{"formula": "orthorhombic Ba2 Cd1 P2", "sg": "Cmc2₁", "xc": "DFT-HSE06", "calculated E_g (direct) [eV]": 1.40}
{"formula": "defect chalcopyrite HgIn₂Te₄", "experiment": "band gap = 0.86 eV (defect chalcopyrite, 298 K, structure assignment uncertain)", "xc": "DFT-HSE06", "calculated E_g (direct) [eV]": 1.29}
{"formula": "Rb4HfS4", "sg": "I-42m", "xc": "DFT-HSE06", "calculated E_g (direct) [eV]": 3.45}
{"formula": "rhombohedral Ca2 Mg1 O6 W1", "sg": "R3̄", "xc": "DFT-HSE06", "calculated E_g (direct) [eV]": 4.88}